Crystal; System; Theory; Remark; Quadrupole coupling C_Q of ⁷¹Ga [MHz]
Ga-Zn-O in the amorphous phase (Ga:Zn at. ratio 1:5); "Ga atom (bonded to 4 O; 3.69 Å from the defect) at an O vacancy holding two H (charge 0; as two H on metals; the missing O was bonded to 1 Ga and 3 Zn; nearest metals Zn at 1.6 Å, Ga at 2.0 Å, Zn at 2.2 Å, Zn at 2.3 Å and Ga at 3.3 Å)"; HSE06 on r2SCAN geometries; "such values missed their lab check; a learned potential made the glass"; 16.8